Compound; Space group; Theory; Result
monoclinic BiRe2O6 (bismuth rhenium oxide); C2/c; r²SCAN; "density 10.26 g/cm³; energy above competing phases -10 meV/atom; cohesive energy 5.38 eV/atom; states at Fermi level 0.25 per eV per atom"
WBO3; C2/c; r²SCAN+U; "density 8.88 g/cm³; energy above competing phases 117 meV/atom"
tetragonal CdZnSn2As4 (cadmium zinc tin arsenide); I-4; rev-vdW-DF2; "density 5.45 g/cm³; energy above competing phases 5 meV/atom"
orthorhombic La2SiP2S2; Imma; r²SCAN; "density 3.99 g/cm³; energy above competing phases 465 meV/atom; cohesive energy 4.77 eV/atom; states at Fermi level 0.40 per eV per atom"